Hf3ZrTi2Au3Cu3 (Cmm2) | vdW-DF-cx (remark: doubtful: it includes the strain energy of another functional's geometry) | mixing enthalpy with respect to P4mm HfTiAuCu and P4mm HfZrAuCu 8.902 meV per atom